Simulation summary

compound; method; remark; result
Pm-3m NiAl(110) on F-43m HoNiSb(110); r²SCAN+rVV10 with HSE06 band edges; "this method failed a lab check: a barrier's change between two metals on one substrate; 4f levels left out"; "barrier height ΦBn 0.10 eV; barrier height ΦBp 0.31 eV"
Ti₂AlN(0001)/hexagonal MoS₂(0001); r²SCAN+rVV10; this method failed a lab check: work of separation; work of interfacial separation 2.05 J m-2
Sn(100) on a SnO₂(101) (rutile type) substrate; r²SCAN+rVV10; this method failed a lab check: a work of adhesion's change between two substrates; "work of separation (WoS) 1.28 J m-2; work of adhesion (capped at twice the metal surface energy) 1.19 J m-2; equilibrium wetting angle θeq 0 deg"
P-4m2 InGaSb2(100) [zincblende (110)] on F-43m AgI(110); r²SCAN+rVV10; not checked against measurements; "valence band offset Ev(film) − Ev(substrate) 0.87 eV; conduction band offset Ec(film) − Ec(substrate) -0.83 eV"